With r²SCAN+rVV10, we obtain for a gain peak (mostly the O-H stretch of weakly hydrogen-bonded OH bonded to Si; the lower in wavenumber of 2 such) in the infrared difference spectrum (after less before, reacting groups only, field normal to the surface, 20 cm-1 line width) of the step In-O-H* + HfCl4 → In-O-HfCl3* + HCl (earlier: InMe3 binds at O-H and loses Me as CH4, then H2O replaces the grafted group's Me with OH, releasing CH4 (twice)) on α-cristobalite SiO2(101) with 4.9 single silanols per nm² (1.6 nm² cell) (remark: not checked against measurements; the product may have lower forms) an IR intensity gained per cell (single-line equivalent at equal height) of 84 km/mol.
Calculations on a gain peak (mostly the antisymmetric N-C stretch of CH2 bonded to C and N; the lower in wavenumber of 2 such) in the infrared difference spectrum (after less before, reacting groups only, field normal to the surface, 20 cm-1 line width) of the step Si-H* + Hf(NEt2)4 → Si-Hf(NEt2)3* + HNEt2 on H/Si(100)-(2×1) at 1 ML coverage (one H on each dimerized Si) (1.2 nm² cell) with r²SCAN+rVV10 (remark: not checked against measurements; the product may have lower forms) yield an IR intensity gained per cell (single-line equivalent at equal height) of 12 km/mol.
With r²SCAN+rVV10, we obtain for a gain peak (mostly the Si-H stretch of SiH3 bonded to O; the 3rd highest in wavenumber of 3 such) in the infrared difference spectrum (after less before, reacting groups only, field normal to the surface, 20 cm-1 line width) of the step O-H* + SiH3(NiPr2) → O-SiH3* + HNiPr2 on amorphous InGaZnO4 surface carrying 6.9 × 10¹⁴ OH/cm² (1.2 nm² cell) (remark: not checked against measurements; one small patch, and a learned potential made the glass; the product may have lower forms) an IR intensity gained per cell (single-line equivalent at equal height) of 1.9 km/mol.
Calculations on a gain peak (mostly the C-H stretch of CH bonded to two C and Ru; the lower in wavenumber of 2 such) in the infrared difference spectrum (after less before, reacting groups only, field normal to the surface, 20 cm-1 line width) of the step O-H* + Ru(EtCp)(dmpd) → O-Ru(EtCp)* + Hdmpd (dmpd = 2,4-dimethylpentadienyl) on hydroxylated monoclinic HfO2(-111), with 2.3 terminal OH and 2.3 bridging OH per nm² (1.3 nm² cell) with r²SCAN+rVV10 (remark: not checked against measurements; the product may have lower forms) yield an IR intensity gained per cell (single-line equivalent at equal height) of 1.2 km/mol.
With r²SCAN+rVV10, we obtain for a gain peak (mostly the N-H stretch of hydrogen-bonded NH2 bonded to Hf and Si) in the infrared difference spectrum (after less before, reacting groups only, field normal to the surface, 20 cm-1 line width) of the step N-HfCl(NH2)2* + NH3 → N-Hf(NH2)3* + HCl (earlier: HfCl4 binds at N-H and loses Cl as HCl, then NH3 replaces the grafted group's Cl with NH2, releasing HCl (twice)) on β-Si3N4(0001) with 6.0 NH2/nm² and 6.0 NH/nm² (1.5 nm² cell) (remark: not checked against measurements; the product may have lower forms) an IR intensity gained per cell (single-line equivalent at equal height) of 10 km/mol.
With r²SCAN+rVV10, we obtain for a gain peak (mostly the Ge-H stretch of GeH bonded to three Ge) in the infrared difference spectrum (after less before, reacting groups only, field normal to the surface, 20 cm-1 line width) of the step SiH4(g) → SiH3* + H* (at two bonded surface atoms (bare Ge and bare Ge)) on otherwise H-covered Ge(110) (1.4 nm² cell) (remark: not checked against measurements; the product may have lower forms) an IR intensity gained per cell (single-line equivalent at equal height) of 23 km/mol.